Calculated properties

Q: What does HSE06+BSE give for indium aluminum nitride (InAl$_2$N$_3$) (space group P$\bar{3}$m1) (-0.8% [11$\bar{2}$0] uniaxial strain)?
A: The index of refraction at 589 nm (excitons included) is 2.494.

Q: What does HSE06+BSE give for yttrium lutetium aluminum oxide (Y$_2$LuAlO$_6$) (space group R$\bar{3}$)?
A: The index of refraction at 589 nm (excitons included) is 2.085.

Q: What does G0W0+BSE give for InAsO$_4$ (space group I4$_1$/a)?
A: The index of refraction at 589 nm (excitons included) is 2.015.

Q: What does HSE06+BSE give for Ca$_2$GeO$_4$ (space group Pbam) (cell parameters taken from Ca$_2$SnO$_4$)?
A: The index of refraction at 589 nm (excitons included) is 2.023.